At the r2SCAN level, tin antimonide (SnSb11) [P3m1] shows an a of 4.314 Å and a unit cell dimension c of 23.25 Å.

According to HSE06, strontium hafnium vanadium oxide (SrHfV2O8) [C2/m] has an a of 8.869 Å, a unit-cell edge length b of 5.717 Å and a unit cell dimension c of 7.347 Å.

According to r2SCAN, Ga substituting for Si in Ca3Pt4Si2 [C2/m] (1 in 6) has an a of 10.62 Å, a unit-cell edge length b of 4.257 Å, a unit cell dimension c of 8.411 Å, an avg. dopant–NN distance (4 neighbors) of 2.544 Å and a change in cell volume per atom of 0.575 %.

At the r2SCAN+rVV10 level, chromium palladium telluride (Cr2PdTe6) [P-31m] shows an a of 6.777 Å, a unit cell dimension c of 5.842 Å, a crystallographic density D_x of 6.974 g cm⁻³, a ⟨d_NN⟩ of 2.696 Å and a mean interlayer d-spacing of 5.842 Å.

According to r2SCAN, La2Rh4InSn3 intermetallic [P-4m2] has an a of 4.490 Å and a unit cell dimension c of 10.83 Å.

According to r2SCAN, strontium nickel copper silicide (Sr2NiCu3Si2) [P3m1] has an a of 4.094 Å and a unit cell dimension c of 10.58 Å.

At the r2SCAN level, InAl5PAs5 [P3m1] shows an a of 4.028 Å and a unit cell dimension c of 19.93 Å.

According to r2SCAN, a bismuth atom occupying a tin lattice site in Ruddlesden–Popper Ba3Sn2O7 (substituted fraction x = 1/4) has an a of 4.208 Å, a unit cell dimension c of 21.73 Å, an avg. dopant–NN distance (6 neighbors) of 2.180 Å and a change in cell volume per atom of 3.727 %.

According to r2SCAN, Ta2Ru3Co3 intermetallic [P4mm] has an a of 3.753 Å and a unit cell dimension c of 7.473 Å.

At the r2SCAN level, a magnesium atom occupying a lutetium lattice site in scheelite-type LuPO4 (substituted fraction x = 1/4) shows an a of 4.735 Å, a unit cell dimension c of 11.00 Å, an avg. dopant–NN distance (8 neighbors) of 2.314 Å and a change in cell volume per atom of -1.187 %.

According to r2SCAN+D3(BJ), an indium atom occupying a tin lattice site (site 2 of 4) in ordered SnS1.75Te0.25 [Pm] (doped with 25% indium) has an a of 6.688 Å, a unit-cell edge length b of 3.657 Å, a unit cell dimension c of 11.66 Å, an avg. dopant–NN distance (6 neighbors) of 2.631 Å and a change in cell volume per atom of -2.363 %.

According to PBEsol, a nickel atom occupying a manganese lattice site (site 1 of 2) in manganese germanide (Mn3Ge) [I4/mmm] (substituted fraction x = 1/24) has an a of 3.665 Å, a unit cell dimension c of 6.979 Å, an avg. dopant–NN distance (12 neighbors) of 2.535 Å and a change in cell volume per atom of -0.465 %.

According to r2SCAN, TaWCr2 intermetallic [P4/mmm] has an a of 4.305 Å and a unit cell dimension c of 3.044 Å.

According to PBEsol, a copper atom occupying an iron lattice site in manganese iron boride (Mn3FeB4) [Pm] (substituted fraction x = 1/4) has an a of 4.045 Å, a unit-cell edge length b of 2.959 Å, a unit cell dimension c of 5.364 Å, an avg. dopant–NN distance (7 neighbors) of 2.181 Å and a change in cell volume per atom of 0.211 %.

According to PBEsol, La4GeBiTe2 [P2/m] has an a of 7.818 Å, a unit-cell edge length b of 4.513 Å and a unit cell dimension c of 7.864 Å.

According to PBEsol, a rhenium atom occupying a tungsten lattice site in χ-WCo3 (substituted fraction x = 1/6) has an a of 5.042 Å, a unit cell dimension c of 4.037 Å, an avg. dopant–NN distance (12 neighbors) of 2.504 Å and a change in cell volume per atom of -0.334 %.

At the HSE06 level, a lead atom occupying a germanium lattice site in thortveitite-type In2Ge2O7 [C2/m] (substituted fraction x = 1/6) shows an a of 6.672 Å, a unit-cell edge length b of 8.949 Å, a unit cell dimension c of 5.041 Å, an avg. dopant–NN distance (4 neighbors) of 2.013 Å and a change in cell volume per atom of 3.022 %.

According to r2SCAN, Co9AgCu2 intermetallic [C2/m] has an a of 5.159 Å, a unit-cell edge length b of 5.161 Å and a unit cell dimension c of 10.77 Å.

At the r2SCAN level, Mn substituting for Sn (next to 2 Ge and 2 Sn) in Sn2Ge3 [C2] (1 in 12) shows an a of 13.35 Å, a unit-cell edge length b of 6.017 Å, a unit cell dimension c of 9.479 Å, an avg. dopant–NN distance (4 neighbors) of 2.604 Å and a change in cell volume per atom of -1.081 %.

At the r2SCAN level, a phosphorus atom occupying a sulfur lattice site in nickel rhodium sulfide (NiRh2S4) [I4_1/amd] (substituted fraction x = 1/16) shows an a of 6.827 Å, a unit cell dimension c of 9.663 Å, an avg. dopant–NN distance (4 neighbors) of 2.268 Å and a change in cell volume per atom of -0.277 %.

At the r2SCAN level, a cadmium atom occupying a gold lattice site (site 3 of 4) in gold indium antimonide (Au4In3Sb3) [P3m1] (doped with 25% cadmium) shows an a of 4.607 Å, a unit cell dimension c of 13.64 Å, an avg. dopant–NN distance (8 neighbors) of 3.014 Å and a change in cell volume per atom of 3.563 %.

According to HSE06, Mg4SeTe3 [R3m] has an a of 4.473 Å, a unit cell dimension c of 43.92 Å, a crystallographic density D_x of 3.660 g cm⁻³, a ⟨d_NN⟩ of 2.707 Å and a minimum distance between any two atoms of 2.572 Å.

According to r2SCAN, Ta3W intermetallic [R-3m] has an a of 9.215 Å, a unit cell dimension c of 2.835 Å, a crystallographic density D_x of 17.36 g cm⁻³, a ⟨d_NN⟩ of 2.823 Å and a minimum distance between any two atoms of 2.823 Å.

According to r2SCAN, Ti8N3O [C2/m] has an a of 9.542 Å, a unit-cell edge length b of 5.967 Å and a unit cell dimension c of 7.029 Å.